- gas-phase protolysis TaH3Cp2 + HI → TaH2Cp2I + H2: ωB97X-D3(BJ) R_Ta–H (reacting bond in reactant 1) 1.77 Å, Mayer bond order (MBO) of the reactive Ta–H bond in the first reactant 0.92, Ta Hirshfeld charge (first reactant) 0.25 e, r(H-I) for the reacting bond of reactant 2 1.61 Å, Mayer bond order (MBO) of the reactive H–I bond in the second reactant 0.99